Simulation summary

rev-vdW-DF2 run on O-transfer step from adsorbed RuO(C₆H₆) to the Ru(10-15) surface, RuO(C₆H₆)* → Ru(C₆H₆)* + O* (remark: the barrier may be too low, as DFT didn't follow the whole path) finished: length of the breaking Ru-O bond in the transition state = 2.35 Å, imaginary frequency of the transition state (magnitude, rigid slab) = 109 cm^-1, net Bader charge on the adsorbate in the activated complex = -0.89 e, zero-point energy correction to the forward activation energy = 0.02 eV